Relaxed structures from a DFT study of interstitial C near the interface of nitrided SiO2 on the polar faces of 4H-SiC

They can include metastable forms and reference structures, such as a clean host or a free molecule. Learned potentials proposed many of the starting structures, and made any amorphous part.

A periodic cell (C84H3N13O62Si122), relaxed in r2SCAN:
284
Lattice="11.0972 0 0 -0.4268 11.089 0 -0.4669 -0.38 26.8402" pbc="T T T"
C 7.969 0.713 0.548
C 2.012 2.081 0.721
C 3.273 7.312 0.719
C 0.194 7.967 0.708
C 10.111 2.956 0.796
C 6.333 6.534 0.768
N 4.98 1.397 0.931
C 1.191 5.079 0.873
N 8.352 8.803 0.9
N 5.381 9.585 0.877
N 10.52 10.99 0.904
N 7.073 3.627 0.972
N 4.168 4.305 0.984
N 9.23 5.846 1.018
N 2.422 10.268 0.952
Si 9.706 1.154 1.315
Si 6.658 1.921 1.35
Si 5.011 7.872 1.294
Si 10.023 9.307 1.307
Si 7.081 10.025 1.264
Si 1.552 0.346 1.367
Si 3.734 2.609 1.375
Si 0.742 3.351 1.432
Si 8.756 4.155 1.432
Si 5.819 4.796 1.44
Si 2.92 5.536 1.438
Si 8.03 7.096 1.424
Si 1.971 8.571 1.351
Si 4.112 10.778 1.368
Si -0.182 6.27 1.481
C 9.652 1.156 3.22
C 6.677 1.878 3.245
C 4.965 7.792 3.208
C 1.959 8.52 3.244
C 10.094 9.261 3.223
C 7.097 10.049 3.192
C 1.543 0.402 3.257
C 3.678 2.613 3.269
C 0.712 3.355 3.301
C 8.801 4.107 3.302
C 5.824 4.849 3.309
C 2.847 5.584 3.305
C -0.151 6.306 3.332
C 7.953 7.077 3.295
C 4.107 10.755 3.254
Si 6.241 0.162 3.878
Si 3.25 0.892 3.899
Si 0.265 1.628 3.896
Si 8.373 2.374 3.894
Si 5.389 3.11 3.905
Si 2.416 3.85 3.925
Si 10.513 4.581 3.934
Si 7.525 5.346 3.929
Si 4.547 6.082 3.913
Si 1.557 6.808 3.92
Si 9.661 7.559 3.92
Si 6.667 8.318 3.867
Si 3.677 9.027 3.868
Si 0.688 9.765 3.885
Si 8.804 10.511 3.854
C 6.229 0.16 5.777
C 3.242 0.897 5.795
C 0.255 1.634 5.792
C 8.367 2.374 5.789
C 5.377 3.114 5.796
C 2.396 3.857 5.812
C 10.505 4.591 5.817
C 7.515 5.341 5.811
C 4.529 6.084 5.801
C 1.542 6.815 5.809
C 9.65 7.557 5.807
C 6.651 8.303 5.771
C 3.667 9.027 5.772
C 0.684 9.768 5.786
C 8.793 10.508 5.763
Si 1.535 0.404 6.419
Si 9.644 1.141 6.409
Si 6.657 1.882 6.41
Si 3.668 2.62 6.427
Si 0.687 3.359 6.431
Si 8.791 4.102 6.422
Si 5.802 4.845 6.419
Si 2.82 5.586 6.432
Si -0.167 6.323 6.43
Si 7.933 7.071 6.417
Si 4.947 7.807 6.413
Si 1.963 8.54 6.423
Si 10.072 9.284 6.414
Si 7.08 10.022 6.4
Si 4.094 10.752 6.408
C 1.528 0.409 8.31
C 9.636 1.143 8.298
C 6.644 1.887 8.292
C 3.652 2.623 8.315
C 0.676 3.363 8.318
C 8.78 4.108 8.301
C 5.785 4.846 8.301
C 2.803 5.585 8.318
C -0.177 6.326 8.315
C 7.923 7.07 8.306
C 4.932 7.803 8.301
C 1.952 8.543 8.317
C 10.064 9.288 8.302
C 7.068 10.021 8.29
C 4.083 10.752 8.302
Si 10.921 -0.081 8.942
Si 7.922 0.656 8.921
Si 4.935 1.391 8.927
Si 10.058 2.873 8.925
Si 7.067 3.617 8.92
Si 4.079 4.351 8.941
Si 9.21 5.836 8.934
Si 6.208 6.574 8.931
Si 0.239 8.053 8.948
Si 8.353 8.801 8.925
Si 5.361 9.52 8.937
Si 1.944 2.128 8.962
Si 1.097 5.091 8.956
Si 3.229 7.307 8.954
Si 2.373 10.267 8.952
C -0.18 -0.074 10.84
C 7.908 0.66 10.807
C 4.922 1.393 10.81
C 10.041 2.877 10.806
C 7.056 3.626 10.801
C 4.066 4.349 10.832
C 9.207 5.843 10.827
C 6.196 6.574 10.822
C 0.224 8.061 10.847
C 8.343 8.812 10.812
C 5.345 9.51 10.836
C 1.926 2.13 10.874
C 1.086 5.092 10.857
C 3.213 7.301 10.856
C 2.363 10.264 10.855
Si 9.619 1.153 11.426
Si 6.626 1.902 11.418
Si 8.766 4.111 11.418
Si 5.77 4.845 11.437
Si 7.911 7.084 11.406
Si 7.048 10.028 11.441
Si 4.078 10.76 11.447
Si 1.518 0.399 11.525
Si 3.648 2.622 11.457
Si 0.626 3.37 11.477
Si 2.794 5.574 11.492
Si -0.18 6.337 11.489
Si 4.915 7.783 11.496
Si 1.929 8.534 11.481
Si 10.041 9.305 11.464
C 9.603 1.16 13.286
C 6.617 1.916 13.283
C 3.651 2.62 13.335
C 8.747 4.12 13.297
C 5.769 4.852 13.324
C 7.9 7.092 13.255
C 7.027 10.034 13.325
C 4.078 10.762 13.326
C 0.584 3.38 13.377
C 2.798 5.542 13.4
C -0.177 6.364 13.4
C 4.894 7.766 13.436
C 1.925 8.524 13.362
C 10.009 9.334 13.373
C 1.518 0.385 13.485
Si 7.467 5.371 13.83
Si 6.194 0.197 13.932
Si 8.329 2.4 13.881
Si 2.33 3.797 13.934
Si 9.576 7.612 13.916
Si 3.629 9.059 13.934
Si 8.706 10.564 13.939
Si 3.262 0.908 13.999
Si 0.182 1.64 14.005
Si 5.366 3.149 13.973
Si 10.401 4.662 13.997
Si 6.626 8.3 13.968
Si 4.496 6.003 14.072
Si 1.577 6.791 14.08
Si 0.613 9.713 14.064
H 6.666 8.308 15.445
H 0.098 1.64 15.481
O 8.337 2.236 15.517
O 7.54 5.518 15.453
O 3.592 1.005 15.618
O 10.052 4.945 15.616
N 9.372 7.614 15.631
O 3.434 9.2 15.566
O 8.492 10.755 15.578
N 6.26 0.441 15.675
N 5.343 3.124 15.738
C 2.018 3.766 15.716
O 4.576 5.696 15.711
N 1.912 6.938 15.829
N 0.575 9.312 15.788
Si 8.926 6.019 16.15
Si 7.884 0.803 16.165
Si 5.014 1.489 16.285
Si 2.101 8.601 16.259
C 1.394 4.406 16.545
Si 10.466 8.398 16.693
Si 5.043 4.511 16.753
Si 1.227 6.066 17.205
O -0.036 7.065 17.465
O 7.933 0.974 17.736
O 8.576 6.11 17.701
O 6.149 5.165 17.763
O 2.243 8.71 17.84
O 4.896 1.504 17.903
O 4.002 3.941 17.905
O 9.896 9.217 17.977
Si 7.155 6.2 18.476
O 6.512 7.7 18.54
O 0.638 0.222 18.684
Si 4.046 2.588 18.796
O 1.623 5.825 18.787
O 2.574 1.968 19.069
Si 7.802 0.403 19.23
Si 10.194 10.238 19.189
O 6.253 10.312 19.254
Si 2.647 8.898 19.382
O 4.211 8.549 19.52
Si 5.811 8.768 19.549
O 9.244 -0.177 19.616
Si 1.888 0.637 19.639
O 2.488 10.465 19.753
O 7.629 5.796 19.959
Si 0.911 6.451 20.123
O 7.577 1.707 20.154
O 4.723 2.803 20.24
O 10.365 6.206 20.163
O 1.625 7.935 20.21
O -0.341 9.662 20.628
Si 9.004 5.507 20.773
O 9.095 3.873 20.897
O 6.262 8.422 21.058
O 1.304 0.825 21.154
Si 8.052 2.704 21.35
O 1.363 5.697 21.478
Si 5.239 2.639 21.756
O 6.673 3.392 21.886
Si 0.208 10.596 21.857
O 7.635 10.434 22.054
O 5.543 1.094 22.154
O 8.704 6.119 22.235
Si 6.644 9.207 22.403
O 8.746 1.819 22.524
O 10.533 -0.067 22.826
O 4.107 3.144 22.79
O 1.3 9.886 22.823
Si 8.986 0.286 22.989
Si 1.395 5.806 23.076
O 5.356 9.806 23.176
O 7.4 8.177 23.348
Si 5.321 0.229 23.5
Si 7.805 6.632 23.456
O 2.419 6.975 23.498
O 1.938 4.396 23.613
O 6.465 5.738 23.667
O 3.75 0.24 23.788
O -0.016 6.117 23.785
Si 3.289 3.667 24.076
Si 2.083 10.38 24.157
O 8.574 -0.044 24.538
O 4.66 7.344 24.744
O 6.129 0.839 24.786
O 4.295 4.692 24.824
Si 5.377 5.89 24.845
O 8.688 6.608 24.791
Si 3.065 7.575 24.837
O 2.666 9.118 24.965
O 1.555 0.164 25.118
O 2.718 2.536 25.091
Si 10.151 6.065 25.108
O -0.02 2.199 25.21
O 8.292 2.328 25.329
Si 7.598 0.84 25.503
O 9.941 4.482 25.458
Si 1.457 1.682 25.681
Si 9.738 2.915 25.813
O 2.549 6.742 26.137
O -0.274 7.153 26.145
O 6.201 5.895 26.229
H 0.77 4.704 26.623

A periodic cell (C84H3N13O62Si122, charge -1, net moment 1 μB), relaxed in r2SCAN:
284
Lattice="11.0972 0 0 -0.4268 11.089 0 -0.4669 -0.38 26.8402" pbc="T T T"
C 8.004 0.724 0.547
C 2.042 2.08 0.719
C 3.293 7.301 0.697
C 0.213 7.969 0.689
C 10.146 2.957 0.804
C 6.351 6.532 0.754
N 5.021 1.398 0.925
C 1.23 5.077 0.866
N 8.39 8.805 0.884
N 5.42 9.585 0.863
N 2.465 10.269 0.941
N 10.558 10.99 0.899
N 7.111 3.628 0.972
N 4.21 4.304 0.973
N 9.265 5.841 1.004
Si 9.745 1.154 1.315
Si 5.039 7.87 1.276
Si 2.005 8.57 1.331
Si 10.059 9.309 1.304
Si 7.119 10.027 1.254
Si 1.592 0.344 1.365
Si 6.697 1.923 1.356
Si 3.774 2.608 1.366
Si 0.78 3.352 1.433
Si 8.793 4.154 1.436
Si 5.858 4.795 1.441
Si 2.958 5.531 1.433
Si 8.063 7.093 1.401
Si 4.155 10.778 1.362
Si -0.144 6.268 1.469
C 1.594 0.398 3.249
C 9.701 1.153 3.215
C 6.728 1.877 3.243
C 5.01 7.79 3.191
C 2.007 8.516 3.225
C 10.141 9.259 3.213
C 7.148 10.048 3.18
C 4.16 10.753 3.245
C 3.729 2.61 3.259
C 0.763 3.353 3.295
C 8.851 4.106 3.3
C 5.874 4.845 3.304
C 2.899 5.58 3.296
C -0.103 6.304 3.316
C 7.998 7.074 3.274
Si 6.296 0.159 3.875
Si 3.304 0.888 3.891
Si 0.317 1.625 3.891
Si 8.427 2.373 3.895
Si 5.442 3.107 3.903
Si 2.47 3.846 3.919
Si 10.566 4.579 3.93
Si 7.577 5.345 3.926
Si 4.6 6.079 3.906
Si 1.608 6.804 3.909
Si 9.708 7.556 3.908
Si 6.718 8.315 3.855
Si 3.728 9.024 3.858
Si 0.739 9.76 3.875
Si 8.855 10.509 3.85
C 6.3 0.157 5.769
C 3.309 0.89 5.779
C 0.319 1.629 5.779
C 8.435 2.371 5.785
C 5.447 3.11 5.788
C 2.464 3.85 5.798
C 10.571 4.586 5.806
C 7.584 5.339 5.803
C 4.599 6.078 5.79
C 1.607 6.808 5.792
C 9.713 7.553 5.791
C 6.72 8.299 5.757
C 3.734 9.022 5.757
C 0.748 9.761 5.768
C 8.859 10.505 5.753
Si 1.601 0.397 6.404
Si 9.713 1.135 6.408
Si 6.728 1.88 6.413
Si 3.74 2.613 6.416
Si 0.755 3.352 6.424
Si 8.861 4.099 6.422
Si 5.876 4.841 6.418
Si 2.89 5.578 6.42
Si -0.102 6.319 6.421
Si 8.003 7.067 6.418
Si 5.019 7.801 6.404
Si 2.03 8.533 6.409
Si 10.139 9.279 6.407
Si 7.152 10.017 6.398
Si 4.167 10.748 6.398
C 1.605 0.4 8.283
C 9.717 1.135 8.291
C 6.732 1.887 8.293
C 3.741 2.615 8.291
C 0.756 3.353 8.302
C 8.864 4.102 8.297
C 5.879 4.838 8.296
C 2.891 5.574 8.295
C -0.102 6.32 8.296
C 8.008 7.062 8.304
C 5.022 7.796 8.283
C 2.032 8.536 8.291
C 10.143 9.28 8.29
C 7.154 10.012 8.283
C 4.172 10.75 8.281
Si -0.093 -0.091 8.939
Si 8.006 0.648 8.924
Si 5.023 1.39 8.924
Si 2.038 2.115 8.937
Si 10.137 2.865 8.926
Si 7.164 3.614 8.941
Si 4.176 4.339 8.928
Si 1.179 5.088 8.932
Si 9.295 5.824 8.945
Si 6.296 6.566 8.937
Si 3.317 7.302 8.928
Si 0.32 8.045 8.936
Si 8.439 8.79 8.933
Si 5.446 9.512 8.928
Si 2.461 10.266 8.92
C -0.087 -0.09 10.836
C 8.003 0.649 10.805
C 5.027 1.397 10.805
C 2.04 2.11 10.827
C 10.135 2.862 10.802
C 7.178 3.624 10.832
C 4.188 4.335 10.803
C 1.18 5.087 10.808
C 9.304 5.826 10.839
C 6.299 6.564 10.826
C 3.313 7.295 10.807
C 0.316 8.049 10.823
C 8.442 8.795 10.82
C 5.442 9.502 10.818
C 2.466 10.27 10.794
Si 9.717 1.139 11.434
Si 6.732 1.898 11.433
Si 0.748 3.35 11.408
Si 2.901 5.555 11.427
Si 8.013 7.066 11.437
Si 2.032 8.546 11.418
Si 7.144 10.014 11.437
Si 4.173 10.758 11.419
Si 1.622 0.386 11.496
Si 3.745 2.625 11.457
Si 8.894 4.102 11.488
Si 5.882 4.839 11.469
Si -0.082 6.323 11.492
Si 5.005 7.771 11.484
Si 10.146 9.284 11.482
C 0.737 3.329 13.238
C 2.04 8.56 13.243
C 9.699 1.132 13.3
C 6.733 1.911 13.298
C 2.906 5.513 13.268
C 8.012 7.072 13.294
C 7.128 10.017 13.315
C 4.179 10.766 13.281
C 1.632 0.358 13.445
C 3.745 2.628 13.351
C 8.92 4.11 13.428
C 5.894 4.851 13.364
C -0.06 6.347 13.394
C 4.986 7.755 13.407
C 10.127 9.297 13.401
Si 6.283 0.18 13.903
Si 0.316 1.63 13.93
Si 8.446 2.375 13.941
Si 2.391 3.831 13.919
Si 7.608 5.362 13.921
Si 3.722 9.056 13.903
Si 8.813 10.526 13.95
Si 3.356 0.899 13.961
Si 5.466 3.141 13.984
Si -0.391 4.593 14.037
Si 1.749 6.821 13.963
Si 9.699 7.559 13.967
Si 6.709 8.284 13.951
Si 4.531 6.003 14.068
Si 0.767 9.679 14.056
H 6.732 8.31 15.427
O 7.689 5.528 15.545
N 2.308 6.899 15.508
O 3.574 9.281 15.514
N 6.311 0.387 15.646
O 3.63 0.999 15.585
O 8.418 2.16 15.577
O 8.56 10.699 15.589
C 1.743 4.096 15.682
O 4.653 5.603 15.684
N 9.503 7.629 15.696
N 5.42 3.062 15.756
C 0.465 4.539 15.799
N 0.816 9.256 15.775
Si 7.925 0.718 16.175
Si 2.368 8.385 16.191
Si 5.062 1.42 16.257
Si 8.581 6.441 16.539
H 2.373 4.162 16.557
Si 5.039 4.434 16.745
Si -0.387 8.411 16.665
Si 0.046 5.506 17.338
O 9.506 5.42 17.41
O 0.325 7.118 17.35
O 7.633 7.219 17.579
O 7.863 0.789 17.758
O 3.933 3.831 17.845
O 6.064 5.119 17.815
O 2.741 8.399 17.764
O 4.864 1.411 17.873
O 10.15 9.198 17.977
Si 6.615 6.442 18.558
Si 3.901 2.444 18.692
O 2.388 1.858 18.788
O 0.771 5.166 18.786
O 0.033 0.531 18.857
O 5.497 7.55 18.908
Si 7.571 0.174 19.211
Si 9.979 10.192 19.221
O 1.787 10.294 19.19
Si 2.341 8.775 19.254
O 5.846 10.28 19.29
Si 1.551 0.655 19.44
O 8.42 10.344 19.538
Si 5.269 8.849 19.84
O 7.402 5.967 19.884
O 1.312 7.668 19.868
Si 0.555 6.228 20.022
O 7.509 1.496 20.144
O 4.439 2.569 20.209
O 10.029 6.288 20.201
O 3.687 8.894 20.152
O 8.806 3.856 20.674
Si 8.704 5.495 20.699
O -0.472 9.736 20.677
O 1.392 0.815 21.066
Si 7.873 2.642 21.23
O 6.032 8.537 21.222
O 1.129 5.632 21.42
Si 5.049 2.521 21.695
O 6.463 3.314 21.701
Si 0.176 10.693 21.829
O 7.643 10.431 22.117
O 5.424 1.022 22.203
O 8.498 5.92 22.24
O 8.594 1.889 22.486
Si 6.632 9.237 22.522
O 3.971 3.103 22.742
O 10.526 0.164 22.775
O 1.235 9.952 22.813
Si 8.954 0.383 22.979
Si 1.26 5.771 23.009
O 7.428 8.126 23.335
O 2.335 6.899 23.444
O 5.45 9.846 23.44
Si 7.711 6.556 23.468
Si 5.299 0.246 23.618
O 1.804 4.361 23.561
O 6.341 5.717 23.659
O -0.121 6.149 23.747
O 3.735 0.18 23.93
Si 3.172 3.657 24.024
Si 2.013 10.356 24.177
O 8.576 0.046 24.538
O 4.56 7.332 24.714
O 6.115 0.969 24.838
O 4.17 4.687 24.77
Si 5.262 5.872 24.835
O 8.598 6.505 24.804
Si 2.958 7.512 24.794
O 2.503 9.034 24.941
O 1.495 0.137 25.149
O 2.66 2.522 25.059
Si 10.101 6.067 25.104
O -0.042 2.178 25.212
O 8.288 2.397 25.354
Si 7.599 0.908 25.521
O 10 4.486 25.477
Si 1.43 1.663 25.689
Si 9.752 2.93 25.831
O 2.509 6.688 26.127
O -0.317 7.175 26.117
O 6.113 5.863 26.203
H 0.809 4.704 26.617

A periodic cell (C84H3N13O62Si122), relaxed in r2SCAN:
284
Lattice="11.0972 0 0 -0.4268 11.089 0 -0.4669 -0.38 26.8402" pbc="T T T"
C 8.004 0.726 0.547
C 2.042 2.082 0.72
C 3.293 7.304 0.695
C 0.213 7.971 0.688
C 10.146 2.959 0.804
C 6.351 6.534 0.752
N 5.021 1.4 0.927
C 1.23 5.079 0.867
N 8.39 8.808 0.885
N 5.421 9.588 0.864
N 2.465 10.272 0.943
N 10.558 10.992 0.9
N 7.112 3.63 0.974
N 4.21 4.306 0.975
N 9.265 5.844 1.006
Si 9.745 1.157 1.311
Si 5.04 7.873 1.271
Si 2.005 8.572 1.327
Si 10.059 9.312 1.3
Si 7.119 10.03 1.25
Si 1.592 0.346 1.361
Si 6.697 1.925 1.352
Si 3.774 2.61 1.363
Si 0.78 3.354 1.43
Si 8.793 4.156 1.432
Si 5.858 4.798 1.438
Si 2.959 5.534 1.43
Si 8.063 7.096 1.398
Si 4.155 10.78 1.359
Si -0.143 6.27 1.466
C 1.594 0.401 3.25
C 9.701 1.156 3.216
C 6.728 1.879 3.243
C 5.01 7.792 3.19
C 2.007 8.518 3.225
C 10.141 9.261 3.213
C 7.147 10.05 3.181
C 4.16 10.755 3.245
C 3.729 2.613 3.259
C 0.763 3.355 3.296
C 8.85 4.109 3.3
C 5.874 4.848 3.304
C 2.899 5.582 3.296
C -0.103 6.307 3.317
C 7.998 7.076 3.274
Si 8.855 10.511 3.845
Si 6.296 0.162 3.871
Si 3.304 0.89 3.886
Si 0.317 1.627 3.886
Si 8.426 2.375 3.89
Si 5.442 3.109 3.898
Si 2.47 3.849 3.915
Si 10.566 4.582 3.925
Si 7.577 5.348 3.921
Si 4.6 6.082 3.902
Si 1.608 6.807 3.904
Si 9.708 7.558 3.903
Si 6.718 8.318 3.85
Si 3.728 9.027 3.853
Si 0.739 9.762 3.87
C 6.3 0.16 5.771
C 3.309 0.893 5.78
C 0.319 1.632 5.779
C 8.434 2.374 5.785
C 5.448 3.112 5.788
C 2.464 3.853 5.799
C 10.571 4.589 5.806
C 7.583 5.342 5.803
C 4.598 6.081 5.79
C 1.607 6.811 5.793
C 9.712 7.556 5.792
C 6.719 8.302 5.758
C 3.734 9.024 5.758
C 0.748 9.763 5.769
C 8.858 10.507 5.754
Si 1.601 0.399 6.395
Si 9.712 1.138 6.399
Si 6.728 1.883 6.407
Si 3.741 2.616 6.409
Si 0.755 3.356 6.414
Si 8.86 4.103 6.415
Si 5.876 4.844 6.412
Si 2.891 5.582 6.413
Si -0.103 6.322 6.414
Si 8.002 7.07 6.411
Si 5.019 7.804 6.399
Si 2.03 8.536 6.403
Si 10.139 9.281 6.4
Si 7.151 10.019 6.393
Si 4.166 10.75 6.393
C 1.604 0.403 8.283
C 9.716 1.138 8.291
C 6.732 1.889 8.296
C 3.742 2.618 8.29
C 0.755 3.357 8.302
C 8.863 4.106 8.296
C 5.879 4.842 8.295
C 2.891 5.578 8.295
C -0.102 6.323 8.296
C 8.007 7.065 8.304
C 5.021 7.799 8.284
C 2.032 8.539 8.294
C 10.142 9.282 8.29
C 7.154 10.016 8.287
C 4.172 10.752 8.284
Si -0.095 -0.091 8.923
Si 8.005 0.65 8.917
Si 5.024 1.393 8.919
Si 2.041 2.12 8.92
Si 10.134 2.87 8.912
Si 7.162 3.618 8.935
Si 4.176 4.343 8.921
Si 1.18 5.094 8.921
Si 9.293 5.829 8.938
Si 6.296 6.569 8.933
Si 3.318 7.305 8.924
Si 0.319 8.047 8.93
Si 8.438 8.791 8.928
Si 5.446 9.514 8.925
Si 2.462 10.268 8.91
C -0.089 -0.089 10.834
C 8.001 0.651 10.813
C 5.028 1.399 10.806
C 2.042 2.117 10.822
C 10.134 2.867 10.799
C 7.177 3.627 10.833
C 4.187 4.337 10.801
C 1.18 5.095 10.809
C 9.303 5.83 10.839
C 6.297 6.567 10.827
C 3.312 7.299 10.809
C 0.315 8.051 10.824
C 8.441 8.797 10.821
C 5.441 9.505 10.822
C 2.469 10.271 10.801
Si 1.627 0.386 11.444
Si 9.708 1.142 11.397
Si 6.73 1.906 11.434
Si 0.749 3.366 11.368
Si 2.906 5.559 11.424
Si 8.009 7.068 11.435
Si 2.03 8.543 11.419
Si 7.142 10.01 11.439
Si 4.18 10.762 11.422
Si 3.754 2.631 11.452
Si 8.888 4.11 11.481
Si 5.881 4.844 11.468
Si -0.088 6.328 11.49
Si 5.005 7.773 11.485
Si 10.142 9.278 11.479
C 0.739 3.334 13.235
C 2.036 8.565 13.245
C 9.709 1.136 13.32
C 6.738 1.913 13.301
C 3.75 2.63 13.348
C 2.902 5.511 13.265
C 8.008 7.074 13.293
C 7.13 10.019 13.319
C 4.178 10.769 13.286
C 8.918 4.114 13.427
C 5.891 4.854 13.363
C -0.062 6.345 13.396
C 4.983 7.757 13.41
C 10.126 9.293 13.402
C 1.627 0.365 13.491
Si 0.328 1.624 13.632
Si 6.286 0.182 13.911
Si 2.412 3.833 13.922
Si 7.6 5.368 13.922
Si 3.72 9.056 13.911
Si 3.379 0.911 13.973
Si 8.434 2.395 13.951
Si 5.472 3.148 13.993
Si -0.407 4.603 14.041
Si 1.749 6.819 13.962
Si 9.691 7.553 13.974
Si 6.705 8.283 13.958
Si 8.812 10.504 13.961
Si 4.528 6.006 14.077
Si 0.757 9.653 14.073
H 6.731 8.312 15.433
O 7.682 5.526 15.544
N 2.32 6.891 15.502
O 3.565 9.282 15.519
N 6.318 0.391 15.649
O 3.637 1.005 15.592
O 8.438 2.155 15.578
O 8.574 10.707 15.591
C 1.738 4.06 15.676
O 4.648 5.593 15.685
N 9.494 7.626 15.698
N 5.428 3.063 15.759
C 0.459 4.506 15.795
N 0.812 9.241 15.78
Si 7.928 0.717 16.188
Si 2.371 8.372 16.203
Si 5.072 1.424 16.271
Si 8.573 6.435 16.545
H 2.366 4.116 16.555
Si -0.391 8.394 16.675
Si 5.038 4.433 16.757
Si 0.041 5.485 17.346
O 0.333 7.092 17.324
O 9.502 5.403 17.396
O 7.631 7.213 17.583
O 7.866 0.788 17.764
O 3.925 3.824 17.84
O 6.062 5.12 17.819
O 2.743 8.38 17.769
O 4.872 1.413 17.88
O 10.155 9.174 17.987
Si 6.612 6.442 18.572
Si 3.897 2.44 18.701
O 0.034 0.514 18.842
O 2.387 1.844 18.771
O 0.768 5.151 18.786
O 5.494 7.551 18.908
Si 7.571 0.168 19.222
Si 9.98 10.179 19.227
O 1.786 10.281 19.178
Si 2.34 8.764 19.261
O 5.843 10.278 19.286
Si 1.551 0.642 19.436
O 8.419 10.329 19.527
Si 5.268 8.849 19.846
O 7.401 5.965 19.89
O 1.305 7.654 19.857
Si 0.553 6.214 20.03
O 7.514 1.492 20.146
O 4.428 2.568 20.214
O 10.027 6.277 20.192
O 3.685 8.888 20.155
O 8.804 3.851 20.672
Si 8.703 5.488 20.707
O -0.469 9.732 20.679
O 1.393 0.808 21.057
Si 7.872 2.64 21.235
O 6.036 8.539 21.222
O 1.13 5.624 21.424
Si 5.046 2.521 21.701
O 6.46 3.314 21.693
Si 0.177 10.692 21.832
O 7.646 10.433 22.112
O 5.424 1.02 22.203
O 8.504 5.915 22.245
O 8.59 1.89 22.492
Si 6.638 9.238 22.524
O 3.969 3.103 22.746
O 10.527 0.171 22.771
O 1.236 9.953 22.815
Si 8.954 0.384 22.98
Si 1.262 5.769 23.015
O 7.439 8.128 23.33
O 2.339 6.896 23.443
O 5.455 9.846 23.44
Si 7.714 6.557 23.471
Si 5.299 0.244 23.619
O 1.804 4.358 23.567
O 6.341 5.721 23.658
O -0.119 6.151 23.748
O 3.736 0.177 23.932
Si 3.174 3.657 24.03
Si 2.014 10.355 24.181
O 8.576 0.045 24.538
O 4.562 7.334 24.721
O 6.115 0.97 24.838
O 4.173 4.688 24.773
Si 5.264 5.873 24.836
O 8.599 6.507 24.808
Si 2.959 7.511 24.794
O 2.5 9.031 24.944
O 2.664 2.522 25.065
Si 10.102 6.069 25.104
O 1.495 0.137 25.152
O -0.041 2.179 25.213
O 8.289 2.398 25.355
Si 7.6 0.909 25.519
O 10.001 4.489 25.481
Si 1.431 1.664 25.688
Si 9.752 2.932 25.828
O 2.508 6.686 26.128
O -0.316 7.177 26.118
O 6.117 5.862 26.203
H 0.809 4.705 26.617
